DFT results

crystal & method & remark & result \\
\hline
one Pt atom on an unsupported 1H-MoS₂ monolayer in which a single Mo is replaced with Nb & HSE06+rVV10 on r2SCAN+rVV10 geometries & the same calculation in r2SCAN+rVV10 missed its lab check & Eb at the lowest-energy site, relative to the free atom (positive = bound) 3.37 eV; ETS − E_free atom for penetration through the sheet 0.20 eV; relative energy of the deepest site (zero: adatom on pristine sheet) -0.49 eV; transition-state energy for passing through the sheet, relative to an adatom on the pristine sheet 3.08 eV \\
one Au atom on a free-standing 1H-WS₂ monolayer with a top-bottom S vacancy pair at the closest possible separation & HSE06+rVV10 on r2SCAN+rVV10 geometries & the same calculation in r2SCAN+rVV10 missed its lab check & Eb at the lowest-energy site, relative to the free atom (positive = bound) 2.82 eV; ETS − E_free atom for penetration through the sheet 1.13 eV; relative energy of the deepest site (zero: adatom on pristine sheet) -2.09 eV; transition-state energy for passing through the sheet, relative to an adatom on the pristine sheet 1.86 eV \\
one Ta atom on free-standing pristine monolayer 1H-NbS2 & rev-vdW-DF2 & the same calculation in r2SCAN+rVV10 missed its lab check & Eb at the lowest-energy site, relative to the free atom (positive = bound) 7.92 eV; ETS − E_free atom for penetration through the sheet -5.77 eV; E_f at the lowest-energy site (μ_Ta = bulk Ta) 0.33 eV; ETS for penetration vs. bulk Ta 2.48 eV \\
one Pd atom on free-standing pristine monolayer h-BN, at 2% biaxial tension & rev-vdW-DF2 on r2SCAN+rVV10 geometries & the same calculation in r2SCAN+rVV10 missed its lab check & Eb at the lowest-energy site, relative to the free atom (positive = bound) 1.20 eV; ETS − E_free atom for penetration through the sheet 5.59 eV \\